An O atom (bonded to 1 In, 1 Ga and 2 Zn; 3.59 Å from the defect) at an O vacancy (charge +2; the missing O was bonded to 1 In and 3 Zn; nearest metals Zn at 2.0 Å, Zn at 2.1 Å, In at 2.3 Å, Zn at 2.6 Å and In at 3.2 Å) in am-InGaZnO<sub>4</sub> was studied in HSE06 on r2SCAN geometries (remark: such values missed their lab check; a learned potential made the glass), where its quadrupole coupling C_Q of ¹⁷O equals -2.97 MHz.

An O atom (bonded to 1 In and 4 Zn; to 1 In and 3 Zn without the defect; 3.99 Å from the defect) at interstitial H (charge -1; as H on metal; nearest metals Zn at 1.6 Å, Zn at 1.9 Å, Zn at 2.4 Å, Zn at 2.4 Å and Zn at 2.9 Å) in amorphous In-Zn oxide (In:Zn = 1:5) was studied in HSE06 on r2SCAN geometries (remark: such values missed their lab check; a learned potential made the glass; usually not the lowest form at this charge), where its quadrupole coupling C_Q of ¹⁷O equals 2.23 MHz.

Within LAK on r2SCAN geometries, an O atom (bonded to 2 In and 1 Zn at 1.89 to 2.09 Å) in amorphous In-Zn oxide (In:Zn = 2:1) (defect-free, quenched sample 2) (remark: such values missed their lab check; a learned potential made the glass) is found to have a quadrupole coupling C_Q of ¹⁷O of 4.79 MHz.

Within r2SCAN, an O atom (bonded to 4 In; 2.68 Å from the defect) at an O vacancy (charge 0; the missing O was bonded to 4 In; nearest metals In at 1.7 Å, In at 2.1 Å, In at 2.2 Å, In at 2.4 Å and Ga at 3.4 Å) in amorphous In-Ga-Zn-O (In:Ga:Zn = 3:1:2) (remark: such values missed their lab check; a learned potential made the glass; includes a lasting rearrangement of the glass) is found to have a quadrupole coupling C_Q of ¹⁷O of -3.26 MHz and a field-gradient asymmetry η of 0.04.

Within r2SCAN, an O atom (bonded to 1 In and 2 Ga; 3.12 Å from the defect) at interstitial H (charge -1; as H on metal; nearest metals In at 1.8 Å, Zn at 2.1 Å, In at 2.6 Å, Zn at 2.8 Å and In at 3.0 Å) in amorphous In-Ga-Zn-O (In:Ga:Zn = 4:1:1) (remark: such values missed their lab check; a learned potential made the glass; usually not the lowest form at this charge) is found to have a quadrupole coupling C_Q of ¹⁷O of 5.01 MHz and a field-gradient asymmetry η of 0.42.

An O atom (bonded to 4 In; 3.40 Å from the defect) at an O vacancy (charge 0; the missing O was bonded to 3 In; nearest metals In at 1.8 Å, In at 1.8 Å, In at 2.5 Å, In at 3.4 Å and In at 3.7 Å) in am-In<sub>2</sub>O<sub>3</sub> was studied in HSE06 on r2SCAN geometries (remark: such values missed their lab check; a learned potential made the glass), where its quadrupole coupling C_Q of ¹⁷O equals 3.48 MHz.

Within r2SCAN, an O atom (neighbours Zn at 1.98 Å (which has 4 O), In at 2.06 Å (5 O), Zn at 2.07 Å (4 O), In at 2.17 Å (5 O); 3.47 Å from the defect) at an O vacancy (charge +2; the missing O was bonded to 1 In and 3 Zn; nearest metals Zn at 1.7 Å, In at 2.0 Å, Zn at 2.6 Å, Zn at 3.1 Å and Zn at 3.2 Å) in amorphous In-Zn oxide (In:Zn = 1:3) (remark: such values missed their lab check; a learned potential made the glass) is found to have a quadrupole coupling C_Q of ¹⁷O of -2.47 MHz and a field-gradient asymmetry η of 0.70.

Within r2SCAN, an O atom (bonded to 4 In; 3.28 Å from the defect) at an O vacancy (charge +2; the missing O was bonded to 3 In and 1 Ga; nearest metals Ga at 2.1 Å, In at 2.4 Å, In at 2.6 Å, Ga at 3.2 Å and In at 3.3 Å) in non-crystalline In-Ga oxide of metal composition In:Ga = 2:1 (remark: such values missed their lab check; a learned potential made the glass) is found to have a quadrupole coupling C_Q of ¹⁷O of 3.23 MHz and a field-gradient asymmetry η of 0.83.

An O atom (bonded to 1 In and 2 Ga at 1.83 to 2.10 Å) in amorphous In-Ga-Zn-O (In:Ga:Zn = 2:1:1) (defect-free, melt-quenched sample 3) was studied in HSE06 on r2SCAN geometries (remark: such values missed their lab check; a learned potential made the glass), where its quadrupole coupling C_Q of ¹⁷O equals 5.31 MHz.

Within r2SCAN, an O atom (bonded to 3 In; 3.22 Å from the defect) at an O vacancy holding one H (charge +1; as H on metal; the missing O was bonded to 3 In and 1 Zn; nearest metals In at 2.1 Å, In at 2.2 Å, Zn at 2.4 Å, In at 2.8 Å and In at 3.4 Å) in amorphous In-Ga-Zn oxide (In:Ga:Zn = 10:1:1) (remark: such values missed their lab check; a learned potential made the glass) is found to have a quadrupole coupling C_Q of ¹⁷O of -3.20 MHz and a field-gradient asymmetry η of 0.27.

Within r2SCAN with semicore states, an O atom (bonded to 2 In and 2 Ga at 1.93 to 2.33 Å) in amorphous In-Ga-Zn-O (In:Ga:Zn = 1:2:1) (defect-free, melt-quenched sample 3) (remark: such values missed their lab check; a learned potential made the glass; the sign means little, as η is near 1) is found to have a quadrupole coupling C_Q of ¹⁷O of 1.99 MHz.

An O atom (bonded to 4 In at 2.17 to 2.31 Å) in amorphous In-Ga oxide (In:Ga = 1:1) (defect-free, quenched sample 4) was studied in r2SCAN (remark: such values missed their lab check; a learned potential made the glass), where its quadrupole coupling C_Q of ¹⁷O equals -1.72 MHz and its field-gradient asymmetry η equals 0.80.

An O atom (bonded to 3 Ga at 1.85 to 1.94 Å) in non-crystalline In-Ga oxide of metal composition In:Ga = 1:5 (defect-free, melt-quenched sample 2) was studied in HSE06 on r2SCAN geometries (remark: such values missed their lab check; a learned potential made the glass), where its quadrupole coupling C_Q of ¹⁷O equals 6.84 MHz.

An O atom (bonded to 2 In and 1 Zn; 3.96 Å from the defect) at interstitial H (charge +1; as a hydroxyl; nearest metals In at 2.5 Å, In at 2.6 Å, In at 2.7 Å, In at 2.9 Å and In at 3.0 Å) in non-crystalline In-Zn oxide of metal composition In:Zn = 5:1 was studied in r2SCAN (remark: such values missed their lab check; a learned potential made the glass; the sign means little, as η is near 1), where its quadrupole coupling C_Q of ¹⁷O equals 4.16 MHz and its field-gradient asymmetry η equals 0.98.

An O atom (bonded to 1 In and 2 Ga at 1.86 to 2.25 Å) in non-crystalline In-Ga oxide of metal composition In:Ga = 3:1 (defect-free, melt-quenched sample 1) was studied in r2SCAN with semicore states (remark: such values missed their lab check; a learned potential made the glass), where its quadrupole coupling C_Q of ¹⁷O equals -3.93 MHz.

Within LAK on r2SCAN geometries, an O atom (neighbours Ga at 1.76 Å (which has 3 O), Ga at 1.79 Å (4 O); 2.21 Å from the defect) at an O vacancy holding one H (charge +1; as H on metal; the missing O was bonded to 3 Ga; nearest metals Ga at 1.7 Å, Ga at 1.8 Å, Ga at 2.2 Å, Ga at 3.5 Å and Ga at 3.5 Å) in amorphous Ga-Zn oxide (Ga:Zn = 5:1) (remark: such values missed their lab check; a learned potential made the glass; the sign means little, as η is near 1) is found to have a quadrupole coupling C_Q of ¹⁷O of -4.87 MHz and a field-gradient asymmetry η of 0.92.